Simulation summary

CaNi₃Zn₂ in Cmmm, #65 by r²SCAN -> net moment 0.0 μB/atom
Li₃MgSi₂ in R3m, #160 by r²SCAN -> net moment 0.0 μB/atom
Tb₅O₄I₃Cl₄ in P3, #143 by r2SCAN+rVV10 (remark: 4f moments left out) -> net moment 0.0 μB/atom
TlInSe2 in P63/mmc by r²SCAN -> net moment 0.0 μB/atom
Ca4ZrPt2Ag2 in I4/mmm by PBEsol -> net moment 0.0 μB/atom
Li2CrO3 in C2/m by r2SCAN+U -> net moment 0.0 μB/atom
LiAsTe2 in Cc by r²SCAN -> net moment 0.0 μB/atom
CaSnS₂ in P4/nmm, #129 by vdW-DF3-opt2 -> net moment 0.0 μB/atom
Nb₆MoC₆ in R3̄, #148 by r²SCAN -> net moment 0.0 μB/atom
Cd2Ta2O6Se in Fd-3m by r²SCAN -> net moment 0.0 μB/atom
YBiCu₂S₄ in P3m1, #156 by PBEsol -> net moment 0.0 μB/atom
Ti₃PtN in P4/mbm, #127 by r2SCAN+rVV10 -> net moment 0.0 μB/atom
MgAl₆Te₂ in P4̄m2, #115 by PBEsol -> net moment 0.0 μB/atom
Zn₂P₂Se₆ in P3̄1m, #162 by r2SCAN+rVV10 -> net moment 0.0 μB/atom
PtZrSe₄ in R3̄m, #166 by r2SCAN+rVV10 -> net moment 0.0 μB/atom
NbSeS in Cm, #8 by r²SCAN -> net moment 0.0 μB/atom
CuNb₃O₈ in P2₁/c, #14 by r2SCAN+rVV10 -> net moment 0.0 μB/atom
NbMoTe in P4/nmm, #129 by vdW-DF-cx -> net moment 0.0 μB/atom
spinel CuRh₂S₄ by r²SCAN -> net moment 0.0 μB/atom
RbTlO(CO₃) in P6̄, #174 by r²SCAN -> net moment 0.0 μB/atom
Lu₃Ni₄Ir₂B₃ in C2, #5 by r²SCAN -> net moment 0.0 μB/atom
Li₈BaAu in P3̄m1, #164 by r2SCAN+rVV10 -> net moment 0.1 μB/atom
Cs2HgPdCl6 in I4/mmm by HSE06 -> net moment 0.0 μB/atom
Zr₂Nb₃Mo in R3̄m, #166 by r²SCAN -> net moment 0.0 μB/atom